Computed values

At the DFT-HSE06 level, ScLu$_{3}$H$_{4}$O$_{4}$Se$_{4}$ [Cm] shows a formation energy of -2.1 eV per atom.
At the PET-MAD-S 1.6 (machine-learned potential) level, ordered Hg$_{0.5}$Zn$_{0.5}$S$_{0.5}$Se$_{0.5}$(110) [P222$_{1}$] (film thickness 16.3 Å) shows a γ$_{surf}$ of 0.3 J/m2.
According to DFT-r2SCAN, NaRbSe(100) [P4/nmm] (film thickness 9.6 Å) has a γ$_{surf}$ of 0.4 J/m2.
At the DFT-PBEsol level, BiInRb$_{2}$I$_{6}$ [Fm$\bar{3}$m] shows a maximum phonon frequency at Γ (simulation cell) of 114.2 1/cm and a hole conductivity effective mass (directional harmonic mean) of 0.048 m_e.